- HfO2/SiO2 gate stack on Si(001), interstitial O (charge 0; 0.8 Å into the Si from the Si/SiO2 interface at the channel's upper face; nearest its centre are O at 0.0 Å, Si at 1.6 Å and Si at 1.6 Å) in a stack: PBEsol on HSE06 geometries (remark: atoms' shifts narrowly missed their lab check; one small model of the interface) defect-induced chemical shift of the silicon 2p binding energy (initial state, one atom, lower-valued of 2 environments at 3.2 Å from the defect centre) -0.14 eV, defect-induced initial-state Si 2p binding-energy shift for one atom 3.2 Å from the defect center (higher-valued of 2 site types at that distance) -0.05 eV, initial-state ΔBE(Si 2p) due to the defect (avg. of 2 atoms, 3.4 Å from defect center) -0.07 eV, initial-state ΔBE(O 1s) due to the defect (avg. of 2 atoms, 3.5 Å from defect center) 0.03 eV, defect-induced initial-state ΔEB(Si 2p) for one atom at a distance of 3.8 Å from the defect center 0.02 eV, initial-state ΔBE(Si 2p) due to the defect (avg. of 3 atoms, 3.9 Å from defect center) 0.06 eV
- a-HfO2-coated a-SiO2, interstitial O (charge 0; 0.7 Å into the amorphous SiO2 from the interface; nearest its centre are O at 0.0 Å, Si at 1.6 Å and Hf at 2.0 Å) in a stack: PBEsol on HSE06 geometries (remark: atoms' shifts narrowly missed their lab check; one small model of the interface; includes a wider rearrangement of the stack; atoms move off their sites) defect-induced initial-state ΔEB(Si 2p) for one atom at a distance of 1.6 Å from the defect center -0.09 eV, defect-induced initial-state ΔEB(Hf 4f) for one atom at a distance of 2.0 Å from the defect center -0.11 eV, defect-induced initial-state ΔEB(O 1s) for one atom at a distance of 2.5 Å from the defect center 2.06 eV, defect-induced initial-state ΔEB(O 1s) for one atom at a distance of 2.6 Å from the defect center -0.08 eV, initial-state ΔBE(O 1s) due to the defect (avg. of 2 atoms, 2.7 Å from defect center) -0.11 eV, defect-induced initial-state ΔEB(O 1s) for one atom at a distance of 2.8 Å from the defect center 0.06 eV
- Si(110)–SiO2 interface, Si vacancy (charge 0; 8.6 Å into the Si from the interface; nearest its centre are Si at 2.0 Å, Si at 2.0 Å and Si at 2.1 Å) in a stack: PBEsol on HSE06 geometries (remark: atoms' shifts narrowly missed their lab check; one small model of the interface) defect-induced chemical shift of the silicon 2p binding energy (initial state, one atom, lower-valued of 2 environments at 2.0 Å from the defect centre) 0.41 eV, defect-induced initial-state Si 2p binding-energy shift for one atom 2.0 Å from the defect center (higher-valued of 2 site types at that distance) 0.58 eV, initial-state ΔBE(Si 2p) due to the defect (avg. of 2 atoms, 2.1 Å from defect center) 0.45 eV, initial-state ΔBE(Si 2p) due to the defect (avg. of 3 atoms, 3.5 Å from defect center) 0.27 eV, defect-induced initial-state ΔEB(Si 2p) for one atom at a distance of 3.6 Å from the defect center 0.25 eV, initial-state ΔBE(Si 2p) due to the defect (avg. of 3 atoms, 3.8 Å from defect center) -0.05 eV